r2SCAN+rVV10 predicts that atomic Cl adsorbed on hydroxylated rutile SnO2(110), with 4.7 terminal OH and 4.7 bridging OH per nm² (coverage 0.78 per nm²) has a net atoms-in-molecules (Bader) charge on the adsorbate of -0.30 e, a vacuum energy level shift on adsorption of 0.35 eV and a magnitude of the net Hirshfeld spin moment on the adsorbate of 0.58 Bohr magnetons.
harmonic transition-state theory on r2SCAN+rVV10//rev-vdW-DF2 predicts that Al–ligand bond scission on Al-terminated Al3Ta(110) (Al(N(CH3)2)Cl2* → AlCl2* + N(CH3)2*) (remark: the same calculation in rev-vdW-DF2 missed its lab check on barriers) has a base-10 logarithm of the forward reaction rate constant in s⁻¹ at 200 °C of 0.5, a base-10 logarithm of the forward reaction rate constant in s⁻¹ at 300 °C of 2.8, a base-10 logarithm of the forward reaction rate constant in s⁻¹ at 400 °C of 4.4, a log₁₀(k_−1/s⁻¹), reverse step, per site with θ = 1 for each reacting adsorbate, T = 300 °C of 8.5 and a log10 of the reactive sticking probability at 300 °C of 0.0.
PBE0-D3(BJ) predicts that the gas-phase reaction Al(C2H5)2(EtCp) → Al(EtCp) + CH3CH2CH2CH3 (remark: not checked against measurements) has a reaction enthalpy at 298 K of 22.5 kJ/mol and a reaction entropy at 298 K and 1 bar of 154 J/(mol K).
transition-state theory on r2SCAN+rVV10 predicts that the reaction NH2* + AcOH → OAc* + NH3 (AcOH = acetic acid) on amorphous Si3N4 with 4.3 NH2 and 4.3 NH per nm² (1.16 nm² cell, gas at 10 Pa) (remark: this method missed its lab check on sticking probabilities; an unconfirmed saddle; its edge-sharing tetrahedra may be unusually reactive; one patch of a glass that a learned potential made; the slab has a lower form; with estimated vibrations) has a log10 of the net rate per site in s⁻¹ at 150 °C, for this reaction in the absence of competing ones of 1.4, a log10 of the net rate per site in s⁻¹ at 250 °C, for this reaction in the absence of competing ones of 1.0, a log10 of the net rate per site in s⁻¹ at 350 °C, for this reaction in the absence of competing ones of 0.7 and a log10 of the net rate per site in s⁻¹ at 450 °C, for this reaction in the absence of competing ones of 0.6.
r²SCAN predicts that Hf0.5Zr0.5O2:Ce (6.25 cat%) in the monoclinic P21/c phase (clamped to the polar phase's (001) plane at +1% biaxial strain, in its own lowest orientation, one quasi-random Hf15Zr15Ce2O64 cell) (remark: not checked against measurements) has an energy relative to the polar o-phase (Pca2_1) film of -36.2 meV per formula unit.
rev-vdW-DF2//r2SCAN+rVV10 predicts that hydridodimethylaluminium adsorbed on clean (111) facet of Cu (0.88 nm² cell) (remark: this method missed its lab check on desorption) has an adsorption energy for molecular (undissociated) adsorption, negative if favorable of -1.38 eV.
a collision-limit estimate on r2SCAN-D4//PBE0-D3(BJ) predicts that the gas-phase reaction [Ag(NMe2)]2 → 2 Ag(NMe2) (remark: not checked against measurements) has an upper limit of log10 k∞ (k∞ in s⁻¹) at 200 °C of -0.7, an upper limit of log10 k∞ (k∞ in s⁻¹) at 300 °C of 2.8 and an upper limit of log10 k∞ (k∞ in s⁻¹) at 400 °C of 5.2.
HSE06 ΔSCF on r2SCAN geometries gives an In atom (with a share of the trapped electrons; neighbours O at 2.11, 2.16 and 2.19 Å; nearest metal In at 2.77 Å; 4.14 Å from the defect) at interstitial H (charge -1; as a hydroxyl; nearest metals In at 2.4 Å, In at 2.5 Å, In at 2.6 Å, Ga at 2.9 Å and In at 2.9 Å) in a-InGaO (In:Ga = 3:1) (remark: not checked against measurements; a learned potential made the glass; it may ionize in a larger cell; metals trap two of the electrons, and in HSE06 such forms are almost never as stable as charge +1; without the cell's charged background, about 0.2 eV higher per unit of positive charge) an In 3d BE shift vs. mean In BE of the defect-free film of -0.59 eV.
transition-state theory on ωB97M(2)//ωB97M-V gives the gas-phase reaction Ca(OiPr)2 → CaH(OiPr) + Me2CO (remark: not checked against measurements; the saddle lies below the separated products) a log10 of the high-pressure-limit rate constant in s⁻¹ at 200 °C of -4.0, a log10 of the high-pressure-limit rate constant in s⁻¹ at 300 °C of 0.1 and a log10 of the high-pressure-limit rate constant in s⁻¹ at 400 °C of 2.9.
r²SCAN predicts that interstitial chlorine in amorphous indium gallium oxide (In:Ga = 1:2) (mean over sites, Fermi level at the conduction band minimum, against ½Cl2) (remark: a learned potential made the glass; not checked against measurements) has a defect formation energy, q = -1 of -0.56 eV.
DD-r2SCAN gives Cu at an interstitial site in alpha-quartz silica (P3221, no. 154) (net spin 1 μB at charge +2 and 0 μB at charge +1, in a metastable form at charge +1) a (2+/+) double donor level above the valence band of 3.46 eV and a (2+/+) double donor level below the conduction band of 7.12 eV.
RPBE ΔSCF on r2SCAN+rVV10 geometries predicts that an As atom (bonded to 3 H, and to Ir of the surface) of intact adsorbed AsH3 on uncovered (111) face of iridium (coverage 0.98 per nm²) (remark: not checked against measurements; at best metastable, as a reacted form is lower) has an As 3d5/2 binding energy shift relative to As bonded to 3 H in gas-phase AsH3, with the work function of the adsorbate-free surface added of -0.97 eV.
HSE06 on r2SCAN geometries predicts that an O atom (bonded to 3 In at 2.08 to 2.20 Å) (the lower in coupling of 2 such) in amorphous form of In2O3 (defect-free, quenched sample 1) (remark: such values missed their lab check; a learned potential made the glass) has a ¹⁷O quadrupolar coupling constant C_Q of 3.06 MHz.
CCSD(T)//ωB97X-D3(BJ) predicts that the gas-phase silylation reaction BCl3 + SiHCl3 → BCl2SiCl3 + HCl (remark: not checked against measurements) has an activation enthalpy ΔH‡ at 298 K for the singlet pathway from isolated reactants of 196.8 kJ/mol.
PBE0-D3(BJ)//ωB97X-D3(BJ) gives the gas-phase oxidative addition Rh(Me-amd)(CO)2 + H2 → RhH2(Me-amd)(CO)2 (Me-amd: N,N'-dimethylacetamidinate) (remark: the same calculation in ωB97M-V missed its lab check on transition metals' reaction enthalpies) an enthalpy of reaction at 298 K of 35.1 kJ/mol.
transition-state theory on optB88-vdW//r2SCAN+rVV10 predicts that (cyclopentadienyl)tris(dimethylamido)hafnium adsorbed on a full inhibitor layer of butyl(dimethylamino)dimethylsilane (bound by SiMe2(nBu)(NMe2) → SiC8H20N* + ½ H2; 2.0 per nm²) on clean (110) facet of W (1.48 nm² cell, gas at 10 Pa) (remark: not checked against measurements; with estimated vibrations) has a lg θeq for molecular adsorption at 250 °C, with no reactions considered of -4.3.
r²SCAN gives Pca2₁ HfO2 with 6.25% Sr on cation sites, compensated by vacancies on 3.12% of O sites ((111) film at -2% biaxial strain, one quasi-random Hf30Sr2O62 cell, single domain, axis 1 the long one and 3 along the polarization as counted from fluorite) (remark: not checked against measurements) a piezoelectric constant e33 of -1.41 C/m², a piezoelectric constant e31 of -0.95 C/m², a piezoelectric constant e32 of -1.66 C/m², a piezoelectric constant e15 of -0.16 C/m² and a piezoelectric constant e24 of 0.56 C/m².
r²SCAN predicts that the RuAl(110)/C/RuAl(110) sandwich (CsCl-type RuAl, 3.2 C atoms per nm²) (listed from the bottom up, close-packed rows parallel) (remark: this method missed its lab check; an idealized interface; it has moments that may be an artifact; a lower structure may exist) has a W_sep (weakest cleavage plane) of 4.30 J m-2.
CCSD(T)//ωB97X-D3(BJ) gives the gas-phase dissociative ionization e⁻ + BCl(NEtMe) → B(NEtMe)⁺ + Cl + 2 e⁻ (remark: not checked against measurements) a thermochemical threshold at 0 K of 11.79 eV.
rev-vdW-DF2//r2SCAN+rVV10 predicts that Si(100)-(2×1) with one OH and one H on each dimer, all OH on the same side of the dimer row, after replacing 1.7 OH per nm² by F (1.18 nm² cell) (remark: r2SCAN+rVV10 missed its lab check on level shifts) has a surface-modification-induced change in vacuum level relative to the electrostatic potential at the slab center of 0.47 eV.
r²SCAN predicts that the asymmetric 27.8° grain boundary (2 -8 7)/(-10 4 1) (Σ13) in fluorite AuAl2 (remark: may depend on the cell's size) has a ΔV/A of 0.10 Å, a closest Al-Al approach of 2.57 Å, a minimum Al-Au distance of 2.49 Å and a closest Au-Au approach of 2.96 Å.
r²SCAN predicts that β-Ga2O3 (C2/m) with Ge on 2.5% of the Ga sites (9.5×10²⁰ cm⁻³) (periodic array of neutral dopants, site beside 4 O, at the undoped r2SCAN lattice, a competing form, moved to the site beside 6 O, site symmetry m) (remark: not checked against measurements) has an energy relative to the preferred form with site symmetry m of 0.10 eV, a mean NN distance dNN of Ge of 1.928 Å, a minimum nearest-neighbour distance of Ge of 1.882 Å, a longest first-neighbour distance around the germanium atom of 1.989 Å and a displacement Δr of Ge relative to the host lattice site of 0.02 Å.
r2SCAN+rVV10 gives polar orthorhombic (Pca21) Hf0.5Zr0.5O2 with Ti on 6.25% of the cation sites (clamped to the polar phase's (001) plane at +2% biaxial strain, in its own lowest orientation, one quasi-random Hf15Zr15Ti2O64 cell) an O effective coordination number of 3.3 and a mean bond length around O of 2.127 Å.
r2SCAN on HSE06 geometries predicts that a substitutional P impurity at the Si site neighboring H at an interstitial site in disilicon dinitride oxide (Si2N2O) (Cmc21, no. 36) (charge +1, spin 1/2, about C1 symmetry, nucleus: Si with 1 O at 1.62 Å and 3 N at 1.72 to 1.74 Å, 2.82 Å from the atom with the most spin) (remark: this charge is never the stable one) has a net spin within the atom's Voronoi cell of -0.001 electrons.